DFT results

compound	space group	system	functional	remark	result
TaW5Mo4	P4/mmm	-1.5% biaxial strain in the (001) plane	r2SCAN	doubtful	DOS within ~0.2 eV of EF 0.484 states/eV per atom
C22H24Se4	P-1	-	r2SCAN+D3(BJ)	doubtful	CBM effective mass 5.34 m₀
MgTaNi2	P4/mmm	-	SevenNet-l3i5 (machine-learned potential)	-	lowest ω_opt(Γ) (< 0 if imaginary) 128.7 cm⁻¹
NiRuGe2	P21/m	-	r2SCAN	-	DOS within ~0.2 eV of EF 0.441 states/eV per atom
CaMgCo2Si2	P-3m1	P = 9 GPa	r2SCAN	-	DOS within ~0.2 eV of EF 0.313 states/eV per atom; spin polarization ratio near the Fermi energy 30.47 %; highest spin moment of any atom 0.545 μB
HfTiNi2Ge4	P4mm	-	HSE06	without LO-TO splitting	highest Γ-point phonon frequency 273 cm⁻¹
AuAgCu2In	R3m	-	MACE-MPA-0 (machine-learned potential)	-	c44 21.08 GPa; ν_VRH 0.420; aggregate compressional wave velocity VP 3.084 km s⁻¹; shear sound speed (polycrystalline) 1.146 km s⁻¹; θD from the mean sound velocity 150.2 K
CuPbS3	P21/m	-	r2SCAN	doubtful: the cell's symmetry or starting geometry may have kept it from a lower structure	DOS within ~0.2 eV of EF 0.467 states/eV per atom
Au5Sn	R32	(0001)-plane biaxial strain: +3%, cell clamped out of plane	r2SCAN	-	mean biaxial stress (tension positive) 6.649 GPa
Sc6SnGeS4	C2/m	[010] axis strained uniaxially by -1%	PBEsol	-	DOS within ~0.4 eV of EF 0.575 states/eV per atom; ΔE vs. the undeformed cell 0.415 meV/atom; uniaxial stress (+ tensile, − compressive) -0.344 GPa
Ru3In2B2	Cmmm	-	PBEsol	-	DOS within ~0.2 eV of EF 0.560 states/eV per atom; Hill shear modulus 67.94 GPa; E_Hill 183.3 GPa; ν_VRH 0.349; aggregate compressional wave velocity VP 5.363 km s⁻¹; shear sound speed (polycrystalline) 2.583 km s⁻¹
Pd3WSe5	R3	-	r2SCAN	-	calculated VBM–CBM gap 0.00 eV
HfTi4N5	I4/mmm	-	BEEF-vdW	doubtful: it includes the strain energy of another functional's geometry	formation energy per atom -1.64 eV/atom
RuBi4Cl2	I4/m	-	LDA	doubtful: it includes the strain energy of another functional's geometry	formation energy per atom -0.44 eV/atom
Nb2MoO8	C2/m	at the lattice parameters of V2MoO8	HSE06	-	calculated VBM–CBM gap 0.82 eV
WSb2	Pnnm	-	PBEsol	-	DOS within ~0.2 eV of EF 0.795 states/eV per atom